Calculated properties

CCSD(T)//ωB97X-D3(BJ) predicts that gaseous AlH2(iBu) (name: dihydrido(isobutyl)aluminium) has a vertical ionization energy of 9.78 eV and an adiabatic ionization energy of 8.72 eV.